Simulation summary

Calculations on PdS2Br6 (P-1) with DFT-LDA (remark: doubtful) yield a harmonic mean of the directional hole effective masses of 1.365 m_0. With CHGNet 0.3.0 (machine-learned potential), we obtain for BaVAs<sub>2</sub>O<sub>8</sub> (C2/m, monoclinic) (+1% equibiaxial strain in (001), other strain components zero) a strain energy per atom of 1.106 meV per atom and an average in-plane stress (tensile positive) of 1.096 GPa.